Computed values

r2SCAN with HSE06 band edges gives Li on the Ca site in weberite calcium pyroantimonate (4a position with (x, y, z) = (0, 0, 0)) (remark: further charges may be stable) a no. of unpaired e⁻ (charge 0) of 1 and a no. of unpaired e⁻ (charge -1) of 0.00.

r2SCAN meta-GGA gives NbMn₂ Laves phase (0001) (top layer a half layer of Mn, then Nb) a work function φ of 3.53 eV.

r2SCAN meta-GGA predicts that a dilute Fe solute in B20 CoSi (space group P213) (remark: it replaces Co) has a ΔH_sol at saturation of 0.11 eV, a ΔV on adding the solute of 1.2 Å³ per solute atom and a solute magnetic moment of 1.0 Bohr magnetons.

r2SCAN+U gives the (10-11) surface of NiSnF6 (space group R-3) (ending in half a plane of Ni over F) an E_surf of 0.81 J/m².

r2SCAN meta-GGA predicts that NiFe₅O₈ (101̄1) (space group #166) (top layer Fe, then Fe and 4 O and, on the other side, top layer Fe, then 4 O) has an averaged surface energy E_surf of 1.62 J/m² and an isotropic part of the mean tensile surface stress of -1.7 N/m.

r2SCAN with HSE06 band edges predicts that Al on the Mg site in Cs₄Mg₃H₁₀ (space group #64) (4a site (0, 0, 0), in equilibrium with the host's decomposition products) (remark: further charges may be stable) has an E_form (E_F at midgap) of -0.20 eV.

In the lab, SnWO4 (phase not stated) shows a formation enthalpy of -1163 kJ/mol (298 K). r2SCAN meta-GGA gives orthorhombic tin tungstate an energy above the ground-state hull of 2 meV/atom, a cohesive energy E_c of 5.79 eV atom⁻¹, a density of 7.36 g/cm3 and a formation energy with SOC of -2.008 eV atom⁻¹.

r2SCAN+U gives Ag₂NiO₂ (space group #166) a magnetic moment of 0.00 μ_B/atom.

r2SCAN+rVV10 with HSE06 band edges gives antisite Cd on the Mg sublattice in MgHgCd₂S₄ (space group #121) (defect formation energy minimized over growth conditions) an E_form (E_F at midgap) of -0.05 eV.

r2SCAN+rVV10 predicts that a random solid solution of GaSb₀.₉₇₈N₀.₀₂₂ (space group #216) has a cell volume per atom of 27.9 Å³ per atom.

r2SCAN with HSE06 band edges predicts that interstitial N in Hf₂ON₂ (space group #1) (remark: further charges may be stable) has a no. of unpaired e⁻ (charge +3) of 0.00, a no. of unpaired e⁻ (charge +2) of 1, a no. of unpaired e⁻ (charge +1) of 0.00, a no. of unpaired e⁻ (charge 0) of 1, a no. of unpaired e⁻ (charge -1) of 0.00 and a no. of unpaired e⁻ (charge -3) of 0.00.

r2SCAN meta-GGA predicts that the (110) facet of manganese tetraphosphide (MnP₄) (space group #9) (top layer a half layer of P, then P and P, from the bulk band edges) has a CBM depth below vacuum of 4.45 eV.

r2SCAN meta-GGA predicts that the (110) surface of BaSrHf2O6 (space group I-42m) (ending in BaSrO2 over O and, on the other side, ending in O over Hf2O2) has an averaged surface energy E_surf of 1.23 J/m², an energy of occupied surface states above the valence band maximum of 0.76 eV and an isotropic part of the mean tensile surface stress of 1.8 N/m.

r2SCAN+rVV10 with HSE06 band edges gives Al on As's site in As2Se3 (space group P-1) (site 2i at 0.39 0.69 0.67) (remark: further charges may be stable) a (0/-) level relative to the valence band maximum of 1.06 eV, a (0/-) level's depth below the conduction band minimum of 0.84 eV, a (-/2-) level relative to the valence band maximum of 1.50 eV and a (-/2-) level's depth below the conduction band minimum of 0.40 eV.

DD-RSH-CAM predicts that S on the As site in FeSi₄As₄ (space group #1) (1a position with (x, y, z) = (0.16, 0.02, 0.31)) has a (+/0) level relative to the valence band maximum of 1.30 eV and a (+/0) level's depth below the conduction band minimum of 0.03 eV.

RPA+ on HSE06's orbitals predicts that interstitial In (Inᵢ) diffusion in corundum alumina (q=+1) (remark: this method missed its lab check) has an E_m along [0 0 1] of 1.65 eV.

r2SCAN+U predicts that the (010) surface of LiMo3O4(PO4)3 (space group P-1) (ending in 2 O (out of 3 O) over O, O (out of 3 O) and 2 P) has a m_loc of the uppermost Mo sites of 0.01 Bohr magnetons.

r2SCAN+rVV10 with HSE06 band edges gives F on the S site in indium monosulfide (InS) (space group #160) (3a position with (x, y, z) = (0, 0, 0.29)) (remark: further charges may be stable) a (+/-) level relative to the valence band maximum of 1.21 eV and a (+/-) level's depth below the conduction band minimum of 0.44 eV.

r2SCAN on a learned potential's paths gives O vacancy (V_O) diffusion in Ruddlesden-Popper strontium orthotitanate (space group #139) (ion charge: -2, path: the easiest that leads in all three directions) an energy barrier for 3D migration of 1.57 eV.

r2SCAN+rVV10 with HSE06 band edges gives antisite S on the Mo sublattice in 3R-molybdenum sulfide selenide (space group #160) (defect formation energy minimized over growth conditions) a formation energy at the VBM for charge state +1 of 4.13 eV, a formation energy at the VBM for charge state 0 of 3.73 eV, a formation energy at the VBM for charge state -1 of 4.36 eV, a formation energy at the VBM for charge state -2 of 5.49 eV and a formation energy at the VBM for charge state -3 of 7.19 eV.

r2SCAN with HSE06 band edges gives a H interstitial in GeIrSe (space group #4) (defect formation energy minimized over growth conditions) (remark: further charges may be stable) an E_form (E_F at midgap) of 1.07 eV.

r2SCAN meta-GGA predicts that a single gallium impurity atom in Y₅Si₄ (space group #62) (remark: it replaces Si; with a chemical potential of -1.37 eV for the replaced atom) has a solution enthalpy referenced to the pure solute element of -1.12 eV.

HSE06 hybrid DFT predicts that a random solid solution of La₀.₈₇₅Y₀.₁₂₅VO₄ (space group #141) has a calculated bandgap energy of 4.57 eV.

r2SCAN+rVV10 with HSE06 band edges predicts that a Pr-site vacancy in NaPrTe₂ (space group #227) (remark: further charges may be stable) has a zero-phonon transition energy for electron capture by the q = -2 defect of 0.79 eV, a relaxation energy E_rel (electron capture, initial charge -2) of 0.35 eV, a mean phonon energy of the q → q − 1 electron-capture transition with q = -2 of 16 meV, a lower bound on the electron–phonon coupling strength (Huang–Rhys S) for electron capture at defect charge -2 of 22.5, a classical barrier height E_b for radiationless electron capture at defect charge -2 of 0.14 eV and a vertical emission energy for radiative electron capture by the -2 state of 0.44 eV.